DFT results

[r2SCAN] Co5Fe2 (1 0 -1) in C2/m: surface energy = 2.75 J/m²
[r2SCAN] Ti6N5 in C2/m, (10-1) surface: surface energy = 1.69 J/m²